First-principles data

| Crystal | Space group | Case | Theory | Average volume per atom [Å3/atom] |
|---|---|---|---|---|
| monoclinic Si$_{6}$TaTiV | P2 | - | SCAN | 13.6 |
| rhombohedral lead fluorosilicate | R$\bar{3}$ | +0.5% biaxial strain parallel to (10$\bar{1}$0) | DFT (LDA) | 12.6 |